Calculated properties

PBEsol run on TiMoRe2 (space group Fm-3m, no. 225), (110) in-plane biaxial strain of -3% finished: electronic density of states near the Fermi level (within about 0.2 eV) = 0.389 states/eV per atom, mean carrier speed at the Fermi energy = 4.194 10⁵ m/s, strain energy per atom = 48.85 meV/atom, half-trace of the in-plane stress tensor (compression negative) = -18.30 GPa
PET-OMat-S+D3(BJ) (machine-learned potential) run on vacancy-ordered double perovskite Cs2TiCl6, +1.5% shear deformation between [110] and [001] finished: strain energy per atom = 0.147 meV/atom, shearing stress (τ) = 0.105 GPa
PBEsol run on MgZnTe2 (space group Cm, no. 8), Cm-type order, 54% pairs of dissimilar atoms (remark: doubtful: it includes the strain energy of another functional's geometry) finished: E_form = -0.6 eV/atom
SevenNet-l3i5 (machine-learned potential) run on Cu2In2S3Se (space group C2, no. 5) (remark: without LO-TO splitting) finished: highest phonon wavenumber at q = 0 (without LO–TO splitting) = 294 1/cm
PET-OMat-S (machine-learned potential) run on YSc2InN4 (space group I-4m2, no. 119), -1% [110] uniaxial strain finished: volume per atom = 13 Å^3/atom
GW (G0W0 from LDA) run on cubic PbTiO3 finished: theoretical band gap = 2.8 eV
r2SCAN run on rutile-type CaBr2 (space group P42/mnm, no. 136), at p = 3 GPa finished: theoretical band gap = 5.0 eV
PBEsol run on Pt2PdNiGe4 (space group Pm, no. 6), -1.5% [001] uniaxial strain finished: electronic density of states near the Fermi level (within about 0.2 eV) = 0.276 states/eV per atom, strain energy per atom = 1.492 meV/atom, σ (uniaxial, tension positive) = -2.016 GPa
r2SCAN run on α-Ta finished: lattice constant a = 3.308 Å, density = 16.60 g cm⁻³, mean nearest-neighbour (NN) spacing = 2.865 Å, minimum first-shell distance around Ta = 2.865 Å, longest Ta–neighbour distance in the first coordination sphere = 2.865 Å [observed: a = 3.303 Å (bcc, bulk), density = 16600 kg/m³, or 16.6 g/cm³ (at STP)]
MACE-MPA-0 (machine-learned potential) run on LuNbO4 (space group P21) finished: bulk modulus B_0 = 179 GPa
HSE06@PBE run on wurtzite GaN (space group P63mc) finished: theoretical band gap = 2.9 eV [observed: band gap = 3.4 eV (wurtzite, at Γ)]
AM05 run on GeSi9C4 (space group Cm, no. 8) finished: electronic density of states near the Fermi level (within about 0.4 eV) = 0.113 states/eV per atom